| Formula | Space group | Case | observed | Theory | Result |
|---|---|---|---|---|---|
| rhombohedral perovskite CsGeCl3 | - | at the r2SCAN+rVV10 geometry | - | TASK | calculated band gap 2.6 eV |
| rutile FeF2 | P42/mnm | - | ordered moment = 4 μB (for Fe, 23 K) | PBE | μ_spin(Fe) 3.32 μB |